First-principles data

| Compound | Symmetry | Method | Result |
|---|---|---|---|
| Co1 Cr1 Te4 | P2/m | r2SCAN+rVV10 | C46 7.8 GPa |
| Hf1 Ni1 Pt1 Sc1 | F4̄3m | DFT-r2SCAN | per-atom electron population of the occupied Sc(3d) states 1.8; Sc 3d-band center vs. E_F (occupied states) -2.84 eV; per-atom electron population of the occupied Hf(5d) states 3.1; Hf 5d-band center vs. E_F (occupied states) -3.01 eV; per-atom electron population of the occupied Ni(3d) states 8.9; Ni 3d-band center vs. E_F (occupied states) -2.00 eV |
| Br6 Pu1 Tl2 | P3̄1m | r2SCAN+rVV10 | magnitude of the Pu spin magnetic moment with spin-orbit coupling 3.84 μ_B |
| NbCd3 | Pm-3m | DFT-r2SCAN | unscreened Drude ħω_p 3.91 eV; lowest plasmon energy 11.82 eV; fraction of incident sunlight absorbed by an opaque specimen 54 %; luminous transmittance of a 10 nm thick film 29 %; absorptive part ε_2 of the interband dielectric function averaged from 800 to 2500 nm 18 |
| barium ethanedioate | P1̄ | DFT-r2SCAN | C45 -4.4 GPa; C46 -5.9 GPa; C56 -8.3 GPa |
| As1 Cu1 O4 Tl1 | C2/c | DFT-r2SCAN | m_e* 7.50 m_e |
| Ni5 Zn1 | P6̄2m | DFT-r2SCAN | average volume of nickel atoms by Bader partitioning 10.9 Å3; average volume of zinc atoms by Bader partitioning 10.4 Å3 |
| Eu1 K3 O7 Si2 | P6₃/mmc | DFT-HSE06 | calculated bandgap energy 3.51 eV |
| HfPt2Zn | Pmmn | DFT-r2SCAN | interband part of Im ε(ω) at a photon energy of 0.5 eV 24; interband part of Im ε(ω) at a photon energy of 0.75 eV 22; interband part of Im ε(ω) at a photon energy of 1 eV 27; interband part of Im ε(ω) at a photon energy of 1.25 eV 29; interband part of Im ε(ω) at a photon energy of 1.5 eV 24; interband part of Im ε(ω) at a photon energy of 2 eV 19 |
| C1 N1 Sn2 V4 | P3̄m1 | DFT-r2SCAN | shear elastic modulus 71.1 GPa; Young's modulus E 183 GPa; Poisson ratio (ν) 0.29; density ρ 7.11 g/cc; bulk modulus B 143 GPa; universal elastic anisotropy index 0.07 |
| H1 I1 Np1 Te1 | R3m | r2SCAN+rVV10 | plasma frequency 1.63 eV; root mean square (RMS) electron velocity on the Fermi surface 2.54 ×10⁵ m/s; figure of merit ρ_0λ 49.3 ×10⁻¹⁶ Ω m²; minimum unscreened plasma frequency 0.81 eV; largest intraband plasma frequency 1.91 eV; best-axis ρλ 36.8 ×10⁻¹⁶ Ω m² |
| Au1 Ba2 Ga1 Te5 | Cmc2₁ | DFT-HSE06 | bandgap calculated with spin–orbit coupling (SOC) 0.00 eV |
| In4 Mg1 Ni1 | I4/mcm | DFT-r2SCAN | interband part of Im ε(ω) at a photon energy of 0.5 eV 116; interband part of Im ε(ω) at a photon energy of 0.75 eV 61; interband part of Im ε(ω) at a photon energy of 1 eV 37; interband part of Im ε(ω) at a photon energy of 1.25 eV 39; interband part of Im ε(ω) at a photon energy of 1.5 eV 38; interband part of Im ε(ω) at a photon energy of 2 eV 36 |
| RbLiHfO3 | Cmcm | DFT-HSE06 | calculated bandgap energy 5.75 eV |
| Cu2 Mg4 Y1 | P4₂/mnm | DFT-r2SCAN | formation energy per atom -0.10 eV/atom |
| V2WP3 | Pmc21 | DFT-r2SCAN | per-atom electron population of the occupied V(3d) states 4.1; V 3d-band center vs. E_F (occupied states) -2.24 eV; per-atom electron population of the occupied W(5d) states 5.2; W 5d-band center vs. E_F (occupied states) -3.68 eV; per-atom electron population of the occupied P(3p) states 3.6; P 3p-band center vs. E_F (occupied states) -4.61 eV |